First-principles data

Q: What does r2SCAN+rVV10 give for the removal of one surface atom as AlO(g) on O-adsorbed RuAl(110) (θ = 12.0 O/nm², initially adsorbate-free surface) (1.00 nm² cell) (remark: not checked against measurements; a rebuilt layer, which a real surface needn't reach; an upper bound; r2SCAN+rVV10's magnetism here may be an artefact)?
A: The energy cost of removal at the easiest site found, with any ligands abstracted from the surface is 7.16 eV.

Q: What does HSE06 give for a W-for-Hf substitution (W_{Hf}) in polar orthorhombic HfO2 (Pca2_1, orthorhombic) (net spin 1 μB at charge -3 and 0 μB at charge -4) (remark: such values missed their lab check)?
A: The emission FWHM at 0 K for hole capture in charge state -4 is 0.41 eV.

Q: What does r2SCAN+rVV10 give for one Kr atom in LaAlO3 in non-crystalline form (at one cell's bottleneck, in a ring of 5 Al and 5 O atoms, centred 1.62 Å from the nearest atom of the undisturbed glass, closest contact Kr to O 2.56 Å) (remark: not checked against measurements; a learned potential made the glass; bonds of the glass change; a lower path may be missing; the energy may include a settling of the glass)?
A: The diffusion activation energy E_D (maximum along the most favourable pathway through the glass, measured from the most stable site) is 3.58 eV.

Task: estimate the PBE0-D3(BJ) result for the gas-phase reaction SiF4(thf) → SiF4 + THF (thf: tetrahydrofuran) (remark: not checked against measurements).
Answer: BDE_298 21.3 kJ mol⁻¹

Q: What does BEEF-vdW on rev-vdW-DF2 geometries give for an ordered monolayer of the silanetriol C6H8O3Si (O-H* + R-Si(OH)3 → O-Si(OH)2R* + H2O, R = phenyl) on 4H-SiC(0001) with one OH on every top-layer Si atom (3.49 molecules per nm², 2 per cell) (remark: this kind of calculation missed its lab check; on the hexagonally stacked one of this polytype's two terraces; such changes were mostly too negative; the silanes aren't cross-linked; the uncoated slab has two close forms, which differ in work function)?
A: The vacuum level shift ΔE_vac on coating, excluding band bending is -0.07 eV.

Q: What does detailed balance with unit sticking on rev-vdW-DF2 give for surface-bound SiF2I2 on (210)-oriented HfSi (silicon termination, axial lengths b < c < a) (remark: this method missed its lab check on binding energies; an adsorbate has partly split)?
A: The log10 of the thermal desorption rate constant k_des in s⁻¹ at 200 °C is -4.7, the log10 of the thermal desorption rate constant k_des in s⁻¹ at 300 °C is -1.1 and the log10 of the thermal desorption rate constant k_des in s⁻¹ at 400 °C is 1.5.

Task: estimate the HSE06 result for Fe on Ti's site in anatase TiO2 (I41/amd) (net spin 4 μB at charge +2 and 3 μB at charge +1) (remark: the same atoms are lower as another defect; the spin is unsure; such energies were too low in their lab check).
Answer: vertical luminescence energy for conduction-band electron capture, initial defect charge +2 1.73 eV

Task: estimate the r2SCAN+rVV10 result for the band of the bend of OH bonded to two Al and Hf (mixed with the bend of OH bonded to two Al; the higher in wavenumber of 2 such; one mode per cell) at the reacting site before the step O-H* + (O)2HfCl2* → (O)3HfCl* + HCl (earlier: HfCl4 binds at O-H and loses Cl as HCl, then the grafted group loses Cl as HCl to another O-H) on hydroxylated α-Al2O3(0001), with 15.3 bridging OH per nm² (1.4 nm² cell) (remark: not checked against measurements).
Answer: IR intensity per cell with the field normal to the surface 0.2 km/mol

Q: What does r2SCAN give for a Ga atom (neighbours O at 1.82, 1.83, 1.83 and 1.89 Å; nearest metal Ga at 3.31 Å; 2.41 Å from the defect) at interstitial H (charge +1; as a hydroxyl; nearest metals Ga at 2.4 Å, Ga at 2.5 Å, Ga at 3.2 Å, Ga at 3.2 Å and In at 3.5 Å) in amorphous mixed oxide of indium, gallium and zinc in the atomic proportions 2:3:1 (remark: such values missed their lab check; a learned potential made the glass; includes a lasting rearrangement of the glass)?
A: The nuclear quadrupole coupling constant C_Q of ⁷¹Ga is 11.5 MHz and the EFG asymmetry parameter η is 0.61.

Task: estimate the ωB97M-V/C-PCM//B3LYP-D4 result for the aqueous cleavage of the Ge-O bond of Ge(OH)3-OSiH3 (a cluster model of SiGe's oxide) by OH⁻ (4 further explicit waters, etchant at 1 mol/L, associative path) (remark: this method missed its lab check; the change with temperature is unreliable).
Answer: log10 of the per-bond transition state theory rate in s⁻¹ at 80 °C in 1 M etchant 8.7

Q: What does r2SCAN-D4//ωB97X-D3(BJ) give for the product complex of the gas-phase ligand exchange SiH2I2 + Al(N(CH3)2)3 → SiH2IN(CH3)2 + Al(N(CH3)2)2I (singlet) (remark: not checked against measurements)?
A: The enthalpy change from the free reactants at 298 K is -169.3 kJ mol⁻¹.

Q: What does r2SCAN+rVV10 give for the band of the bend of HfH bonded to two Cl and two O (mixed with the motion of the slab's own bonds; Si-O stretch of OH bonded to Hf and Si; one mode per cell) at the reacting site after the step O-HfCl3* + H2 → O-HfHCl2* + HCl (earlier: HfCl4 binds at O-H and loses Cl as HCl) on α-cristobalite SiO2(101) surface with 4.9 single silanol groups per nm² (1.6 nm² cell) (remark: such values missed their lab check in r2SCAN+rVV10; the product may have lower forms; less sure, as it couples to atoms that were held)?
A: The vibrational frequency in the harmonic approximation is 756 cm⁻¹ and the harmonic wavenumber ν̃ of the deuterated analogue (D instead of H) is 556 cm⁻¹.

Task: estimate the G0W0@ωB97X-D3(BJ)//ωB97X-D3(BJ) result for gaseous Te(SiH3) (name: (silyl)tellurium) (remark: not checked against measurements).
Answer: vertical ionization energy from occupied level 1 (counted from the HOMO, degenerate levels as one) 8.4 eV, vertical ionization energy from occupied level 2 (counted from the HOMO, degenerate levels as one) 8.8 eV, vertical ionization energy from occupied level 3 (counted from the HOMO, degenerate levels as one) 9.7 eV, vertical ionization energy from occupied level 4 (counted from the HOMO, degenerate levels as one) 10.6 eV, vertical ionization energy from occupied level 5 (counted from the HOMO, degenerate levels as one) 10.9 eV and vertical ionization energy from occupied level 6 (counted from the HOMO, degenerate levels as one) 13.0 eV

Task: estimate the r2SCAN result for a Te-on-Cd antisite (Te_{Cd}) in zinc-blende CdTe (F-43m, cubic) (charge +2) (remark: such values missed their lab check, which had only other elements).
Answer: initial-state ΔBE(Te 3d) vs. defect-free crystal (single atom at r = 0.0 Å from defect center) 3.12 eV, tellurium 3d initial-state chemical shift in binding energy, referenced to the perfect lattice and averaged over the 3 atoms in the lower-valued of 2 distinct sets lying 3.0 Å from the centre of the defect 1.18 eV, Te 3d BE shift vs. defect-free bulk in the initial-state approximation (single atom 3.0 Å from the defect centre, higher-valued of 2 environments at this distance) 1.24 eV, mean initial-state Cd 3d binding energy shift of 10 atoms at 4.7 Å from the defect centre, relative to the pristine crystal 0.57 eV and initial-state ΔBE(Cd 3d) vs. defect-free crystal (single atom at r = 4.8 Å from defect center) 0.57 eV

Q: What does r2SCAN give for an O atom (bonded to 2 In and 2 Ga; 2.65 Å from the defect) at interstitial H (charge +1; as a hydroxyl; nearest metals In at 2.5 Å, Ga at 2.5 Å, Ga at 2.7 Å, Ga at 3.1 Å and Ga at 3.1 Å) in amorphous In-Ga mixed oxide with a molar In-to-Ga ratio of 1:1 (remark: such values missed their lab check; a learned potential made the glass; includes a lasting rearrangement of the glass; the sign means little, as η is near 1)?
A: The electric quadrupole coupling constant C_Q of the O-17 nucleus is -2.85 MHz and the EFG asymmetry parameter η is 0.97.

Q: What does r2SCAN+rVV10 give for Sr on Mo's site in 3R-MoS2 (R3m)?
A: The Sr–S nearest-neighbour bond length for charge -1 is 2.68 angstrom, the off-center distance of the Sr dopant, charge state -1 is 0.06 angstrom, the Sr–S nearest-neighbour bond length for charge -2 is 2.67 angstrom and the off-center distance of the Sr dopant, charge state -2 is 0.03 angstrom.

Task: estimate the r2SCAN+rVV10 result for the ligand transfer F* + SiCl3(CH3) → Cl* + SiFCl2(CH3), which hands Cl to a top Ga atom (originally bonded to 5 F) on GaF3(01-12) at its fivefold site (2.01 nm² cell) (remark: not checked against measurements; the ligand ends on another atom).
Answer: reaction energy from the most stable bound state found to the separated products 0.89 eV

Task: estimate the rev-vdW-DF2 result for InSe 4-layer slab, AbbA/BccB/CaaC/AccA stacking (sites lettered from the bottom, anions in capitals) (remark: not checked against measurements; sensitive to the choice of valence shells).
Answer: layer-layer binding energy per vdW interface 15.75 meV/Å^2

Task: estimate the harmonic transition-state theory on rev-vdW-DF2 result for AlF2I(ads) → AlF2(ads) + I(ads) on Al-terminated NiAl(100) (remark: this method missed its lab check on barriers).
Answer: log10 of the rate constant of the forward reaction in s⁻¹ at 200 °C 11.3, log10 of the rate constant of the forward reaction in s⁻¹ at 300 °C 11.6, log10 of the rate constant of the forward reaction in s⁻¹ at 400 °C 11.8, log10 of the reverse rate constant in s⁻¹ at 300 °C, per site at unit coverages 10.3 and log₁₀ of the surface reaction probability per collision from the gas phase at 300 °C 0.0

Task: estimate the rev-vdW-DF2//r2SCAN+rVV10 result for the etch step *TaF + *F → TaF2(g) (the Ta is an adatom, and takes F from the terrace) on Ta(110) + 3.3 F nm⁻² (terrace) (1.23 nm² cell) (remark: not checked against measurements; the open-shell product is less sure).
Answer: product desorption energy 4.56 eV and ΔE_des of the volatile product from its most stable adsorbed configuration located 5.19 eV

Q: What does r2SCAN on r2SCAN+rVV10 geometries give for an N atom (bonded to 2 C and Ta; one of 4 alike) of intact adsorbed Ta(NMe2)5 on F/Si(100)-(2×1) (1 ML, one F per dimer atom) (coverage 0.85 per nm²) (remark: at best metastable, as a reacted form is lower)?
A: The Bader charge on N in the ground state is -1.24 e, the atoms-in-molecules (AIM) charge on N with the core vacancy present and its charge counted is -1.18 e, the change in adsorbate Bader electron population from the ground state to the core-hole state (overestimates electron transfer) is 0.12 and the initial-state N 1s CLS range over like atoms (max − min) is 0.64 eV.

Q: What does r2SCAN give for S at the coincidence boundary between Ru (0001) and WC-prototype TaN (0001) terminated by Ta (most stable site, one solute atom per 1.01 nm², matched at 16:13 surface cells, rotated by 13.9°, TaN strained by 2.2% and 2.2%) (remark: an idealized interface, with no sites tried inside the TaN)?
A: The solute-to-nearest-Ru distance for the S solute is 2.30 angstrom, the solute-to-nearest-Ta distance for the S solute is 2.52 angstrom, the Bader charge of the S solute is -0.74 e and the volume of the Voronoi polyhedron around the S solute is 13.3 Å^3.

Task: estimate the r2SCAN on HSE06 geometries result for an As-for-Ga substitution (As_{Ga}) in β-Ga2O3 (charge +1, spin 1/2, on the Ga site with 4 O at a mean 1.84 Å, about Cs symmetry, nucleus: O with 1 As at 1.92 Å and 3 Ga at 2.04 to 2.08 Å, 1.92 Å from the atom with the most spin) (remark: this charge is never the stable one).
Answer: ¹⁷O C_Q -4.35 MHz and ∫(ρ↑ − ρ↓) dV over the atom's Voronoi cell 0.232 electrons

Task: estimate the r2SCAN result for Cu migration by the vacancy mechanism in ScAl (Pm-3m) (on Sc's site, paired with a vacancy of Sc).
Answer: QTAIM charge of Cu in the ground-state configuration -1.23 e, magnetic moment of Cu in the lowest-energy state 0 μB, defect relaxation volume in the ground state -20.3 Å^3, shortest Cu-Al distance in the lowest-energy state 2.62 angstrom and shortest Cu-Sc distance in the lowest-energy state 3.34 angstrom